Formula  Case  Functional  Remark  Result
clean amorphous InGaZnO4 surface  Cl atom (bonded to Ti, and to Zn of the surface) of intact adsorbed TiCl4, coverage 0.86 per nm²  PBEsol ΔSCF on r²SCAN+rVV10 geometries  not checked against measurements; one small patch, and a learned potential made the glass  ΔBE(Cl 2p3/2) vs. Cl bonded to Ti in TiCl4(g) -1.38 eV
Si(001)-2×1 with all other surface sites capped by H  band of the wag of SiH2 bonded to C and Cl (one mode per cell) at the reacting site after the step SiH2Cl2(g) → SiH2Cl* + Cl* (at the two atoms of one dimer (bare Si and bare C)), 2.4 nm² cell  r²SCAN+rVV10  not checked against measurements; this method's intensities are noisy on Si and Ge, and weak ones by twofold or more; the product may have lower forms  IIR per cell (E ⊥ surface) 78 km/mol
amorphous SiO2 with 4.1 OH groups/nm²  C atom (bonded to H, C and N; one of 2 alike) of intact adsorbed 1,3-dimethylimidazol-2-ylidene, coverage 0.69 per nm²  HSE06 ΔSCF on r²SCAN+rVV10 geometries  its lab check passed, but had no case like this; one small patch, and a learned potential made the glass; the surface is metastable, as it has a lower form; at best metastable, as a reacted form is lower  carbon 1s ionisation energy referred to the adsorbate-free surface's vacuum level after calibration against a single measured line 292.19 eV
Br-loss channel forming SiBr3⁻ in DEA to gaseous SiBr4  -  B2GP-PLYP-D3(BJ)//ωB97X-D3(BJ)  not checked against measurements  thermodynamic energy threshold E_thr at 0 K 0.67 eV
SiIOH* dissociation to OH* + SiI* on Si-terminated MoSi2(112) (tetragonal phase)  -  harmonic transition-state theory on optB88-vdW//rev-vdW-DF2  the same calculation in rev-vdW-DF2 missed its lab check on barriers; the surface itself rearranges; no saddle, as the path falls straight to the products; further bonds break past the saddle  common logarithm of the rate constant of the back reaction in s⁻¹ per site, at 300 °C and unit coverages 9.4
dissociative electron ionisation of an isolated Te(SiH3)2 molecule into Te(SiH3)⁺, neutral SiH3 and 2 outgoing electrons  -  ωB97M-V//ωB97X-D3(BJ)  not checked against measurements  thermodynamic energy threshold E_thr at 0 K 11.21 eV
the aqueous cleavage of the Ge-O bond of GeH3-OH by HF with H3O⁺  3 further explicit waters, etchant at 1 mol/L, its parts already together, associative path  PBE0-D3(BJ)/SMD//B3LYP-D4  this method missed its lab check; in ωB97M-V/SMD it lies below a neighboring minimum, so is no barrier from that side  G_rel of the Ge–F bond-forming, H-transfer transition state TS1 (25 °C, zero at separated reactants) 17.9 kJ/mol
pair of neutral Cs and Hf atoms in vacuum  lowest electronic state found, head-on collision, by centre-of-mass energy  scalar-relativistic r²SCAN  not checked against measurements  minimum approach distance at an energy of 300 eV 1.008 Å; minimum approach distance at an energy of 1000 eV 0.749 Å; minimum approach distance at an energy of 3000 eV 0.552 Å
an isolated pair of neutral Zr and Hg atoms  lowest electronic state found, classical scattering by the repulsive part of the potential, by centre-of-mass energy  scalar-relativistic CCSD(T)  not checked against measurements  transport cross section at 100 eV 5.45 Å²
second transition state in the aqueous cleavage of the Si-N bond of Si(NHSiH3)2F-NHSiH3 (a cluster model of silicon nitride) by two HF  3 further explicit waters, etchant at 1 mol/L, its parts already together, associative path; at this point: Si-N breaks  B3LYP-D4/C-PCM  -  Si–N(leaving group) distance 2.617 Å; magnitude of the imaginary vibrational frequency 86 1/cm
AlBrCl(a) → AlCl(a) + Br(a) on the Al-terminated (110) face of Al3Ta  -  optB88-vdW//rev-vdW-DF2  the same calculation in rev-vdW-DF2 missed its lab check  reaction barrier measured from the adsorbed reactant 0.57 eV
amorphous In-Ga-Zn-O (In:Ga:Zn = 1:2:1)  Zn atom (neighbours O at 1.89, 1.92, 1.99 and 2.15 Å; nearest metal In at 2.92 Å; 4.43 Å from the defect) at interstitial H (charge 0; as H on metal; nearest metals Zn at 1.7 Å, Ga at 2.5 Å, Ga at 2.8 Å, Ga at 2.9 Å and In at 2.9 Å)  HSE06 on r²SCAN geometries  a learned potential made the glass; the isotropic part lacks core polarization; this form is never the stable one in HSE06  a_iso(⁶⁷Zn) -4.2 MHz; smallest-magnitude principal value of the ⁶⁷Zn hyperfine tensor -2.9 MHz; intermediate-magnitude principal value of the ⁶⁷Zn hyperfine tensor -4.7 MHz; ⁶⁷Zn hyperfine principal value (largest in magnitude) -5.1 MHz
pair of neutral Ar and Zr atoms in vacuum  lowest electronic state found, relative to the separate atoms  scalar-relativistic PBE0  not checked against measurements  interaction energy ΔE_int at 2 Å 2.954 eV; interaction energy ΔE_int at 2.2 Å 1.329 eV; interaction energy ΔE_int at 2.4 Å 0.549 eV; interaction energy ΔE_int at 2.6 Å 0.223 eV; interaction energy ΔE_int at 2.8 Å 0.093 eV; interaction energy ΔE_int at 3 Å 0.042 eV
threefold-coordinated Si with two C and one N neighbours and an unpaired dangling bond, near the nitrided SiO2/4H-SiC(11-20) interface  0.6 Å into the 4H-SiC from interface 2, total charge +1, reaction: Si-H → bare Si + H in a nearby bond  DFT-r2SCAN  one path at one site in one model; an end point may not be fully relaxed; only H's modes are counted; the same calculation in HSE06 missed its lab check  zero-point energy correction to the forward activation energy, with hydrogen -0.080 eV; ΔE_ZPE‡ (forward, D) -0.057 eV; zero-point vibrational energy correction to the reverse activation barrier, ordinary hydrogen (¹H) -0.101 eV; zero-point contribution to the barrier of the back reaction with deuterium -0.071 eV; ZPE correction to the reaction energy (H) 0.020 eV; ZPE(final state) − ZPE(initial state), D isotope 0.014 eV
the reaction AlO* → Al* + O* on Al-terminated RuAl(100)  -  rev-vdW-DF2  this method missed its lab check  reaction barrier measured from the adsorbed reactant 1.21 eV
the reaction Al(Me-amd)Cl* → AlCl* + Me-amd* on Al/Sc-terminated Al3Sc(111)  Me-amd: N,N'-dimethylacetamidinate  rev-vdW-DF2  -  Al-N bond length in the transition state (breaking bond) 2.57 Å; magnitude of the imaginary frequency at the transition state in the rigid-slab approximation 128 1/cm; net Bader charge of the adsorbate at the transition state -1.13 e; zero-point energy correction to the forward activation energy 0.01 eV